Calculated properties

[PBEsol on HSE06 geometries] 4H-SiC (space group P63mc), Mg on Si's site next to P on C's site, 4H polytype, charge +1, spin 1, on the quasi-cubic site of C and the quasi-cubic site of Si, about Cs symmetry: sum of C atomic spin populations = 1.66 electrons, sum of Mg atomic spin populations = 0.08 electrons, sum of P atomic spin populations = 0.10 electrons, sum of Si atomic spin populations = 0.17 electrons
[r2SCAN on HSE06 geometries] cubic diamond (carbon), Zn_C, charge +1, spin 3/2, about Td symmetry: sum of C atomic spin populations = 2.67 electrons, sum of Zn atomic spin populations = 0.32 electrons